Calculations on the (101) surface of gamma-ZrH (P42/mmc) (8.1 Å film) with r²SCAN yield a surface energy of 1.64 J/m².
With PBEsol, we obtain for MgCd2CuO4 (Cmmm, orthorhombic) (remark: doubtful: the gap is so narrow that the bands may be inverted) a mean electron effective mass of 2.56 electron masses.